## β-phase Si3N4 (0001) surface with areal densities of 6.0 NH2/nm² and 6.0 NH/nm², band of the Si-N stretch of NH2 bonded to Si (mixed with the motion of the slab's own bonds; one mode per cell) at the reacting site before the step N-H* + B2H6 → N-B2H5* + H2, simulation cell of 1.5 nm²
DFT-PBEsol results
remark: not checked against measurements; rough, from few k-points
sum of the two in-plane components of the infrared intensity per cell: 160 km/mol

## elementary step H2O2_ad → 2 OH_ad on Mo(110) with an O precoverage of 10.7 × 10¹⁴ atoms/cm², A = 1.12 nm²
r2SCAN+rVV10//rev-vdW-DF2 results
remark: the same calculation in rev-vdW-DF2 missed its lab check on clean surfaces' barriers; an adsorbed state may be short-lived; the layer has a lower arrangement that the search missed; no saddle, as the path falls straight to the products; the top lies below the separated reactants or products
energy barrier of the proposed pathway from the adsorbed reactant: -0.01 eV

## bixbyite In2O3 (space group Ia-3, no. 206), F substituting for O paired with C substituting for O, charge 0, spin 1/2, about C1 symmetry, nucleus: C with 4 In at 2.11 to 2.33 Å, part of the defect and with the most spin
r2SCAN on HSE06 geometries results
remark: this charge is never the stable one
site spin magnetisation (Voronoi-cell integration): 0.673 electrons

## Pca2₁ ZrO2 with Zn on 6.25% and W on 6.25% of the cation sites, zero stress, one Zr28Zn2W2O64 SQS supercell, coherent switching path through the t-phase
r2SCAN+rVV10 results
remark: this method missed its lab check; real films switch at far lower fields
intrinsic coercive field for forward switching, from the steepest slope of the energy path: 5.1 MV/cm
ideal coercive field from the steepest point of the switching energy profile, backward: 8.2 MV/cm

## the reaction SiH3CH3* → SiH2CH3* + H* on Si-terminated NbSi2(10-12) precovered with 7.8 CH3O per nm², 1.53 nm² cell
rev-vdW-DF2 results
remark: this method missed its lab check on clean surfaces' barriers; the surface itself rearranges; the layer rearranges into a higher form than its reference, and a lower one may exist; the barrier may be far too high, as the top wasn't joined to the reactant; no saddle, as the path falls straight to the products
energy of the highest point on the proposed path relative to the gas-phase reactant: 0.89 eV

## α-quartz SiO2, Tc substituting for Si, charge 0, spin 1/2, about C2 symmetry, nucleus: Si with 4 O at 1.60 to 1.62 Å, 3.16 Å from the atom with the most spin, mean of 2 alike
DD-PBE0 on HSE06 geometries results
remark: the ground state is unsure
site spin magnetisation (Voronoi-cell integration): 0.003 electrons

## tetragonal Ru2Al3 (space group I4/mmm, no. 139), vacancy-mediated migration of Ti, at a Ru lattice site with a paired Ru vacancy, rich limits bounded by the pure elements or by spontaneously forming vacancies, no competing compounds included
RPBE on r2SCAN geometries results
remark: the same calculation in r2SCAN missed its lab check; a structure wasn't relaxed in its final electronic state; an upper bound; diffusion in real samples may be far faster
Ru-rich activation energy for diffusion via equilibrium vacancies: 5.17 eV
Al-rich activation energy for diffusion via equilibrium vacancies: 3.49 eV

## a-InGaZnO (In:Ga:Zn = 2:3:1), O atom (bonded to 2 In and 1 Ga; 2.83 Å from the defect) at an O vacancy holding one H (charge +1; as H on metal; the missing O was bonded to 1 In, 2 Ga and 1 Zn; nearest metals Ga at 2.0 Å, Zn at 2.1 Å, In at 2.3 Å, Ga at 2.4 Å and Ga at 3.4 Å)
HSE06 on r2SCAN geometries results
remark: such values missed their lab check; a learned potential made the glass; includes a lasting rearrangement of the glass
C_Q(¹⁷O): 4.75 MHz

## hexagonal MoC (space group P-6m2, no. 187), Pt solute, element-rich limits at μi = μi(pure element) or where a vacancy formation energy reaches zero, other compounds neglected
RPBE on r2SCAN geometries results
remark: the same calculation in r2SCAN missed its lab check; this route is in doubt
equilibrium Ea for C-vacancy-assisted diffusion from the ground-state site, Mo-rich: 7.13 eV
equilibrium activation energy for diffusion by the C vacancy mechanism, relative to its most stable site (C-rich limit): 8.23 eV

## CH2CHCHCH2 adsorbed on the Ir(100) surface
r2SCAN+rVV10//rev-vdW-DF2 results
remark: the same calculation in rev-vdW-DF2 missed its lab check
adsorbate binding energy (negative = attractive): -3.48 eV
E_f (vs. CH4(g), H2(g)): 1.87 eV

## underdense amorphous InGaZnO4 of density 5.24 g/cm³, O atom (neighbours Ga at 1.80 Å (which has 4 O), Zn at 1.91 Å (2 O), In at 2.12 Å (5 O); 3.22 Å from the defect) at an O vacancy (charge 0; the missing O was bonded to 2 In, 1 Ga and 1 Zn; nearest metals Ga at 1.6 Å, Zn at 1.7 Å, In at 2.5 Å, In at 3.2 Å and Ga at 3.8 Å), smeared by 1 eV, energy axis anchored to the peak position measured for ZnO
r2SCAN with half a core hole results
remark: not checked against measurements; a learned potential made the glass
O K-edge XAS peak cross-section (1st of 2 peaks): 1.01 Mb
O K-edge XAS intensity at the top of peak 2 of 2 (as a cross section): 0.86 Mb

## trigonal V2N (space group P-31m, no. 162), Bi substituting for N, lowest-energy inequivalent site
DFT (r2SCAN) results
remark: not checked against measurements
dissolution energy of Bi with bulk Bi and N2 as reference states: 11.00 eV

## Cu (space group Fm-3m), Ag-S pair (Ag on Cu's site and S on Cu's site), 108-site supercell
DFT (r2SCAN) results
Ag–S separation in the most stable configuration found: 2.79 Å

## trigonal HfS2 (space group P-3m1, no. 164), 1T phase, slip plane (0001), shear direction [-1100], remaining stresses relaxed to zero
r2SCAN+rVV10 results
remark: the indices depend on the axes' setting, which may be turned 180° about c from the usual one
energy increase ΔE relative to the unsheared crystal at 1.4% shear strain: 0.1 meV atom⁻¹
energy increase ΔE relative to the unsheared crystal at 3.5% shear strain: 0.9 meV atom⁻¹
energy increase ΔE relative to the unsheared crystal at 7% shear strain: 3.7 meV atom⁻¹
energy increase ΔE relative to the unsheared crystal at 10.5% shear strain: 7.7 meV atom⁻¹
energy increase ΔE relative to the unsheared crystal at 12.2% shear strain: 9.9 meV atom⁻¹
energy increase ΔE relative to the unsheared crystal at 14% shear strain: 12.1 meV atom⁻¹

## gaseous Cr(CO)5(PF3), name: pentacarbonyl(trifluorophosphine)chromium
PBE0-D3(BJ)//ωB97X-D3(BJ) results
remark: not checked against measurements
adiabatic electron affinity (AEA): 0.71 eV
VDE (anion): 3.40 eV

## reaction [CeF4(H2O)3]⁻(aq) ⇌ [CeF4(OH)(H2O)]²⁻(aq) + H2O + H⁺(aq)
r2SCAN-D4/SMD//B3LYP-D4 with 12 explicit outer waters results
remark: the same calculation in ωB97M-V/SMD missed its lab check; the method's mean absolute error on like measurements is 2.6 log units; Ce's f orbital was held fixed, which can move it by several kJ/mol
acid dissociation exponent at 25 °C: 10.4

## gas-phase protolysis Pt(CH3)2(cod) + CH3CH(CH3)OH → Pt(CH3CH(CH3)O)(CH3)(cod) + CH4, cod: 1,5-cyclooctadiene
PBE0-D3(BJ)//ωB97X-D3(BJ) results
remark: the same calculation in ωB97M-V missed its lab check on activation energies
ΔH‡ (298 K, singlet path, vs. separated reactants): 112.4 kJ mol⁻¹

## the gas-phase ligand exchange Sc(Me-amd)Cp2 + Si2H6 → ScHCp2 + CH3NC(CH3)N(CH3)SiH2SiH3, Me-amd: N,N'-dimethylacetamidinate
transition-state theory with Eckart tunneling on r2SCAN-D4//ωB97X-D3(BJ) results
remark: not checked against measurements
log₁₀ of the rate coefficient in cm³ molecule⁻¹ s⁻¹ at 100 °C in the high-pressure limit: -30.1
log₁₀ of the rate coefficient in cm³ molecule⁻¹ s⁻¹ at 200 °C in the high-pressure limit: -25.5
log₁₀ of the rate coefficient in cm³ molecule⁻¹ s⁻¹ at 300 °C in the high-pressure limit: -22.8
log₁₀ of the rate coefficient in cm³ molecule⁻¹ s⁻¹ at 400 °C in the high-pressure limit: -21.6

## InP(110) (clean surface), surface In atom (bonded to 3 P, and to Cl of the adsorbate; 0.3 Å below the adsorbate-free surface's top heavy atom) beside reacted SiCl4 (split into Cl3Si (on P) and Cl (on In)), at a coverage of 0.68/nm²
r2SCAN+rVV10 results
remark: other products may be lower
smallest bond length d(In–P): 2.51 Å
longest In–P bond: 2.68 Å
bond length between surface In and adsorbate Cl: 2.38 Å

## gas-phase dissociative electron attachment e⁻ + ZnEt(iPr) → ZnEt⁻ + iPr
CCSD(T)//ωB97X-D3(BJ) results
remark: not checked against measurements
0 K thermochemical limit for the reaction: 1.94 eV

## C (space group Fd-3m), Be on C's site next to O on C's site, charge +1, spin 1/2, about Cs symmetry, nucleus: Be with 3 C at 1.63 to 1.75 Å and 1 O at 1.64 Å, part of the defect, 1.75 Å from the atom with the most spin
DD-PBE0 on HSE06 geometries results
⁹Be isotropic hyperfine interaction constant a: 2.65 MHz
⁹Be anisotropic hyperfine parameter b (A∥ = a + 2b): -3.69 MHz
⁹Be nuclear quadrupolar coupling constant CQ: -1.98 MHz
site spin magnetisation (Voronoi-cell integration): 0.110 electrons

## a-InGaZnO (In:Ga:Zn = 1:3:2), In atom (with a share of the trapped electrons; neighbours O at 2.28, 2.30, 2.31 and 2.40 Å; nearest metal Ga at 2.81 Å; 3.18 Å from the defect) at interstitial H (charge -1; as a hydroxyl; nearest metals Zn at 2.7 Å, Ga at 2.7 Å, Ga at 2.9 Å, In at 2.9 Å and Ga at 3.2 Å)
HSE06 ΔSCF on r2SCAN geometries results
remark: not checked against measurements; a learned potential made the glass; metals trap two of the electrons, and in HSE06 such forms are almost never as stable as charge +1; without the cell's charged background, about 0.2 eV higher per unit of positive charge
indium 3d core-level binding energy minus its mean value in the film without defects: -0.40 eV

## Al(CH3)2 at Al-terminated TiAl(110) (γ phase) precovered by 19.0 Ti per nm², A = 1.37 nm²
rev-vdW-DF2 results
remark: the surface itself rearranges; the layer rearranges into a lower form than its reference; an adsorbed state may be short-lived
highest harmonic wavenumber of the adsorbate: 2965 cm-1

## ZnF2(110) surface, ligand transfer F* + AlCl(CH3)2 → Cl* + AlF(CH3)2, which hands Cl to a top Zn atom (originally bonded to 5 F; already with 1 Cl in place of as many F), cell area 1.65 nm²
r2SCAN+rVV10 results
remark: other bonds change too
Bader charge on the reacting F atom in the transition state: -0.86 e
Bader charge on the reacting Al atom in the transition state: 2.50 e
Bader charge on the reacting Cl atom in the transition state: -0.63 e

## carbon substituting for oxygen together with added hydrogen near the amorphous HfO2/amorphous InGa3Zn2O8 interface, z = 6.8 Å into amorphous InGa3Zn2O8, with z = 0 at interface 2
HISS results
remark: one site in one model; one charge is only metastable; the glass itself may hold the carrier; includes a wider rearrangement of the stack; an unsure charge correction; its depth differs with its charge; the same calculation in HSE06 missed its lab check
Et − Ev (+5/+4), a-InGa3Zn2O8: 4.48 eV

## InF3(01-12) surface, ligand transfer F* + NbCl5 → Cl* + NbFCl4, which hands Cl to a top In atom (originally bonded to 6 F), cell area 1.17 nm²
r2SCAN+rVV10 results
new Cl–In bond length in the product: 2.55 Å

## *Si2H6 → *SiH3SiH2 + *H on Ru(10-15) predosed with silicon to 5.9 atoms nm⁻², A = 1.35 nm²
harmonic transition-state theory on RPBE//rev-vdW-DF2 results
remark: an adsorbate has partly split; an adsorbed state may be short-lived; it may split as it lands
log10 of the forward rate constant in s⁻¹ at 200 °C: 13.0
log10 of the forward rate constant in s⁻¹ at 300 °C: 13.1
log10 of the forward rate constant in s⁻¹ at 400 °C: 13.1

## alpha-Al2O3, La substituting for Al paired with Ga substituting for Al, charge +2, spin 1, about C1 symmetry, nucleus: La with 10 O at 2.14 to 3.01 Å, part of the defect, 4.19 Å from the atom with the most spin
r2SCAN on HSE06 geometries results
remark: the isotropic part lacks core polarization
A_iso(¹³⁹La): 57.4 MHz
anisotropic HF constant b of ¹³⁹La (defined by A∥ = a + 2b): 22.2 MHz

## supported Mg_4 cluster on bare m-HfO2(-111), not reacted with the substrate
rev-vdW-DF2 results
remark: the same calculation in r2SCAN+rVV10 missed its lab check; the flat form isn't level
heaped or upright minus flat-lying energy difference: 0.33 eV

## alpha-Ga2O3 (space group R-3c), Ni on Ga's site, charge -1, 2 unpaired electrons, no free-carrier scattering, 1e20 defects/cm³
r2SCAN + T-matrix and Boltzmann transport results
remark: this method missed its lab check on dopants that give free carriers; the defect's scattering is probably a little low; leaves out scattering by the defect's spin or reorientation
lattice thermal conductivity perpendicular to the c axis at 300 K: 15.8 W m-1 K-1
lattice thermal conductivity along the c axis at 300 K: 16.7 W m-1 K-1

## gaseous CFBrI2, name: bromofluorodiiodomethane
binary-encounter-Bethe (BEB) theory on G0W0 levels//ωB97X-D3(BJ) results
remark: not checked against measurements
Maxwellian electron-impact ionization rate coefficient at Te = 2 eV: 7.3e-16 m³/s
Maxwellian electron-impact ionization rate coefficient at Te = 3 eV: 5.5e-15 m³/s
Maxwellian electron-impact ionization rate coefficient at Te = 5 eV: 3.2e-14 m³/s
Maxwellian electron-impact ionization rate coefficient at Te = 10 eV: 1.4e-13 m³/s

## aqueous oxidation of the Si-Si bond of SiF-Si at a corner of a ten-atom cage cut from silicon and capped with H, as on a (111) face (a cluster model of silicon) by H2O2 with F⁻, extra explicit H2O: 3, etchant: 1 M and preassociated, oxidation: multistep
LC-ωPBE-D3(BJ)/SMD//B3LYP-D4 results
remark: this method missed its lab check
ΔGRC relative to isolated reactants (T = 25 °C): 27.1 kJ mol⁻¹
G(TS1) − ΣG(isolated reactants) at 25 °C (Si–O bond formation and 2 H transfers): 75.4 kJ mol⁻¹
ΔG of the adduct intermediate with respect to the separate reactants at 25 °C: 47.1 kJ mol⁻¹
free energy of the second transition state (Si–O bond forming, Si–Si and O–O bonds breaking, hydrogen transfer) with respect to the isolated reactants at 25 °C: 90.5 kJ mol⁻¹
Gibbs free energy of the product complex relative to the separated reactants at 25 °C: -470.1 kJ mol⁻¹